At the DFT (r2SCAN) level, Ge at the bcc Mo Σ13 (510)[001] symmetric tilt boundary (one solute atom per 0.76 nm²) (remark: not checked against measurements) shows an E(solute at its as-cleaved free-surface site) − E(solute on a substitutional site in bulk Mo) of -2.23 eV.